crystal	symmetry	functional	result
Tb3Mn3Ga2Si	P-62m, No. 189	r2SCAN	mean vibrational wavenumber of the Tb sublattice 101 1/cm; mean vibrational wavenumber of the Mn sublattice 151 1/cm; mean vibrational wavenumber of the Ga sublattice 152 1/cm; mean vibrational wavenumber of the Si sublattice 246 1/cm
Al2MoO6	P42/mnm, No. 136	r2SCAN	mean vibrational wavenumber of the Al sublattice 389 1/cm; mean vibrational wavenumber of the Mo sublattice 266 1/cm; mean vibrational wavenumber of the O sublattice 495 1/cm
Ba3ThSe7	Imm2, No. 44	r2SCAN+rVV10	mean vibrational wavenumber of the Ba sublattice 87 1/cm; mean vibrational wavenumber of the Th sublattice 100 1/cm; mean vibrational wavenumber of the Se sublattice 126 1/cm
BaIn2	Imma	r2SCAN	mean vibrational wavenumber of the Ba sublattice 76 1/cm; mean vibrational wavenumber of the In sublattice 94 1/cm
Sc4N2S3	C2/m, No. 12	r2SCAN	mean vibrational wavenumber of the Sc sublattice 248 1/cm; mean vibrational wavenumber of the N sublattice 498 1/cm; mean vibrational wavenumber of the S sublattice 241 1/cm
Zn2WO4	C2/c, No. 15	r2SCAN+U	mean vibrational wavenumber of the Zn sublattice 139 1/cm; mean vibrational wavenumber of the W sublattice 198 1/cm; mean vibrational wavenumber of the O sublattice 456 1/cm
Ba2GaTaO6	Fm-3m, No. 225	r2SCAN	mean vibrational wavenumber of the Ba sublattice 123 1/cm; mean vibrational wavenumber of the Ga sublattice 208 1/cm; mean vibrational wavenumber of the Ta sublattice 185 1/cm; mean vibrational wavenumber of the O sublattice 408 1/cm
Hg2GeSiP4	I-4, No. 82	r2SCAN	mean vibrational wavenumber of the Hg sublattice 63 1/cm; mean vibrational wavenumber of the Ge sublattice 190 1/cm; mean vibrational wavenumber of the Si sublattice 343 1/cm; mean vibrational wavenumber of the P sublattice 299 1/cm